Calculated properties

Task: estimate the r²SCAN+rVV10 result for the LaLuSe3(013) surface in Pnma, #62.
Answer: surface energy 0.78 J/m²

Q: What does r²SCAN+rVV10 give for Sr5Ta6O20 in P-1, #2?
A: The density is 7.19 g/cm³, the energy above competing phases is 18 meV/atom and the cohesive energy is 7.11 eV/atom.